Simulation summary

Task: estimate the DFT-r2SCAN result for a $\mathrm{Pd_{i}}$ center in o-hafnium oxide (Pca2$_1$, no. 29) (minimum-energy geometry along the jump path) (remark: a rival form or path lies close; not checked against measurements).
Answer: lowest principal value of the elastic dipole (positive if it expands the crystal) (charge +2, Fermi level at the valence band top) 18.1 eV, middle principal value of the elastic dipole (positive if it expands the crystal) (charge +2, Fermi level at the valence band top) 21.2 eV and highest principal value of the elastic dipole (positive if it expands the crystal) (charge +2, Fermi level at the valence band top) 36.2 eV

Q: What does DFT-r2SCAN give for the $\mathrm{P_{C}}$–$\mathrm{V_{C}}$ pair in 4H-silicon carbide (lowest formation energy configuration for each q) (remark: not checked against measurements)?
A: The lowest principal value of the elastic dipole (positive if it expands the crystal) (charge -1, Fermi level at the valence band top) is -4.1 eV, the middle principal value of the elastic dipole (positive if it expands the crystal) (charge -1, Fermi level at the valence band top) is 19.9 eV and the highest principal value of the elastic dipole (positive if it expands the crystal) (charge -1, Fermi level at the valence band top) is 30.2 eV.

Task: estimate the DD-r2SCAN result for the $\mathrm{C_{N}}$–$\mathrm{Ti_{Al}}$ pair in aluminum nitride (lowest formation energy configuration for each q) (remark: not checked against measurements).
Answer: lowest principal value of the elastic dipole (positive if it expands the crystal) (charge -1, Fermi level at the valence band top) 3.1 eV, middle principal value of the elastic dipole (positive if it expands the crystal) (charge -1, Fermi level at the valence band top) 16.8 eV and highest principal value of the elastic dipole (positive if it expands the crystal) (charge -1, Fermi level at the valence band top) 19.0 eV

Task: estimate the DFT-HSE06 result for a $\mathrm{Pt_{i}}$ center in silicon (lowest formation energy configuration for each q).
Answer: lowest principal value of the elastic dipole (positive if it expands the crystal) (charge +1, Fermi level at the valence band top) 6.5 eV, middle principal value of the elastic dipole (positive if it expands the crystal) (charge +1, Fermi level at the valence band top) 9.1 eV and highest principal value of the elastic dipole (positive if it expands the crystal) (charge +1, Fermi level at the valence band top) 11.5 eV

Task: estimate the DFT-r2SCAN result for a $\mathrm{Ag_{i}}$ center in gallium nitride (lowest formation energy configuration for each q) (remark: not checked against measurements).
Answer: lowest principal value of the elastic dipole (positive if it expands the crystal) (charge +1, Fermi level at the valence band top) 22.3 eV, middle principal value of the elastic dipole (positive if it expands the crystal) (charge +1, Fermi level at the valence band top) 23.8 eV and highest principal value of the elastic dipole (positive if it expands the crystal) (charge +1, Fermi level at the valence band top) 27.2 eV